## diamond cubic Si in Fd-3m, gallium–zinc defect pair (GaSi–ZnSi), charge 0, spin 1/2, about Cs symmetry, nucleus: Si with 3 Si at 2.34 to 2.37 Å and 1 Ga at 2.38 Å, 4.53 Å from the atom with the most spin, mean of 2 alike
HSE06 results
remark: probably depends on the cell's size; the isotropic part lacks core polarization
isotropic hyperfine constant a(²⁹Si): -3.08 MHz
²⁹Si anisotropic hyperfine parameter b (with A∥ = a + 2b): -2.92 MHz